First-principles data

Tl3Pr2AcS6 [C2/m] by r2SCAN+rVV10 shifted to the HSE06 gap -> n_a(589 nm) 2.70, n_b(589 nm) 2.70, RI (λ = 589 nm, ⊥ ab plane) 2.72
Ba3P2Se8 [P-3m1] by r2SCAN+rVV10 shifted to the HSE06 gap -> refractive index at 589 nm (E ⊥ c) 2.70, refractive index n_c at 589 nm 2.63
BaLa2VO5 [Immm] by r2SCAN+U shifted to the HSE06 gap -> n_a(589 nm) 2.29, n_b(589 nm) 2.04, refractive index n_c at 589 nm 2.40
TlBiSe2 [R-3m] by r2SCAN+rVV10 shifted to the HSE06 gap -> refractive index at 589 nm (E ⊥ c) 5.39, refractive index n_c at 589 nm 5.09
Cu2HfSe3 [P21/m] by r2SCAN+rVV10 shifted to the HSE06 gap -> n_b(589 nm) 2.86, RI at 589 nm (vibration direction 37° from a) 3.08, n(589 nm) at 49° from c 3.66
Cs3Bi2NpSe6 [C2/m] by r2SCAN+rVV10 shifted to the HSE06 gap -> RI (λ = 589 nm, ⊥ ab plane) 2.65, n_a(589 nm) 2.87, n_b(589 nm) 2.87
C2H10Ce2F10N2 [C2/c] by r2SCAN+rVV10 shifted to the HSE06 gap -> n_b(589 nm) 1.70, RI at 589 nm (vibration direction 27° from a) 1.72, n(589 nm) at 28° from c 1.73
KBaRhO3 [C2/m] by r2SCAN shifted to the HSE06 gap -> refractive index n_c at 589 nm 1.99, n_b(589 nm) 2.44, n(589 nm) for E ⊥ bc 2.53